Simulation summary

Compound  Space group  Case  Theory  Remark  Maximum zone-center phonon frequency (no LO-TO splitting) [1/cm]
WReS₃Te  P3m1, trigonal  +3.38% shear deformation between [0001] and [11̄00]  r2SCAN+D3(BJ)  without LO-TO splitting  433